Simulation summary

VPb2CsBr8 [P-1] / HSE06 / calculated direct band gap: 2.53 eV / calculated E_g^SOC: 2.45 eV
In2IrMg [Cmcm] / r2SCAN / imaginary dielectric function ε_2 (interband only) at 3 eV: 14 / imaginary dielectric function ε_2 (interband only) at 5 eV: 6.6
MnCoCuO4 [P4_122] / r²SCAN+U / formation energy: -1.39 eV per atom
Au2EuLa [P2_1/m] / r2SCAN / resistivity × MFP, worst axis: 27.4 ×10⁻¹⁶ Ω m²
Zn2Pt2NiTi2Mg [P-4m2] / r2SCAN / Zn 3d orbital occupancy per atom: 10 / E_F-referenced center of mass of the occupied Zn 3d partial DOS: -7.40 eV
IrMgLa3 [P-1] / r2SCAN / elastic stiffness constant C44: 13.5 GPa / elastic stiffness constant C55: 11.6 GPa / elastic stiffness constant C66: 11.0 GPa / elastic stiffness constant C14: 1.6 GPa / elastic stiffness constant C15: -1.4 GPa / elastic stiffness constant C16: 0.9 GPa
K2Ba2O3 [C2/m] / r²SCAN+rVV10 / absolute value of the nuclear quadrupole coupling constant of barium: 136 MHz / highest Ba NQR frequency: 68.3 MHz
Sr5Ge3F [I4/mcm] / r2SCAN / magnetic moment: 0.11 μB/atom
CuPt2Ca8 [Cm] / r2SCAN / elastic stiffness constant C46: 3.6 GPa
URb2Br6 [Fm-3m] / r²SCAN+U / magnetic moment: 0.22 μB/atom
HgGaAlS4 [I-4] / r2SCAN / mean Bader charge on mercury atoms: 0.62 e / mean Bader charge on gallium atoms: 1.33 e / mean Bader charge on aluminum atoms: 2.34 e / mean Bader charge on sulfur atoms: -1.07 e
MgCuNaS2 [P2/c] / r2SCAN / absolute value of the nuclear quadrupole coupling constant of copper: 64.2 MHz / highest Cu NQR frequency: 32.3 MHz / EFG V_zz (Mg): 1.22 ×10²¹ V/m² / η_Q(Mg): 0.32 / absolute value of the nuclear quadrupole coupling constant of magnesium: 5.86 MHz / highest Mg NQR frequency: 1.72 MHz
C8H10ClN3O2 [P-1] / HSE06 / calculated direct band gap: 3.95 eV / calculated E_g^SOC: 3.94 eV
Zn3Cu12Si [P4/mmm] / r2SCAN / hyperbolic bandwidth: 0.00 eV / interband ε_2 averaged over 800–2500 nm: 25
NbPaMn2O8 [P1] / HSE06 / maximum absolute site-projected moment within Mn spheres: 3.27 μB
PaSeBr2 [P2_1/m] / r²SCAN+rVV10 shifted to the HSE06 gap / 589 nm refractive index along an indicatrix axis inclined at 37° to a: 2.02 / b-axis refractive index at 589 nm: 2.18 / n(589 nm) at 38° from c: 2.21
AlAsSe3 [C2/m] / r²SCAN+rVV10 / average volume per atom: 26.5 Å³/atom
La4Ni2C5 [Pmm2] / r2SCAN / compression modulus: 105 GPa
SnCaRb2O4 [I-4] / r²SCAN shifted to the HSE06 gap / photon energy at which the direct absorption coefficient reaches 1 μm⁻¹: 4.63 eV / calculated absorption onset relative to the band gap: 0.31 eV / photon energy at which the direct absorption coefficient reaches 10 μm⁻¹: 5.06 eV / direct optical absorption coefficient α at λ = 589 nm: 0.00 per μm / ideal solar cell efficiency for a 0.5 μm thick absorber with direct absorption only: 0.0 %
Sc2La2CSb2 [I4/mmm], Mössbauer signal from 121Sb nuclei / r2SCAN / Sb isomer shift relative to InSb: 1.55 mm/s / Mössbauer quadrupole coupling of antimony: -1.27 mm/s / EFG V_zz (Sb): 2.90 ×10²¹ V/m² / η_Q(Sb): 0.00
BePtSi [Pnma] / r2SCAN / Pt 5d orbital occupancy per atom: 8.8 / E_F-referenced center of mass of the occupied Pt 5d partial DOS: -5.51 eV / Si 3p orbital occupancy per atom: 2.6 / E_F-referenced center of mass of the occupied Si 3p partial DOS: -5.16 eV
C8H5NO3 [P2_1/c] / r²SCAN+rVV10 / first-neighbor distance r(C–H): 1.08 angstrom / first-neighbor distance r(C–O): 1.22 angstrom / first-neighbor distance r(C–N): 1.32 angstrom
NbTa2Se4S2 [P3m1] / r²SCAN+rVV10 / hydrostatic bulk modulus: 34.2 GPa
CsK2VBr8 [P2/m] / r²SCAN+rVV10 / mean Bader charge on cesium atoms: 0.87 e / mean Bader charge on potassium atoms: 0.85 e / mean Bader charge on vanadium atoms: 1.71 e / mean Bader charge on bromine atoms: -0.53 e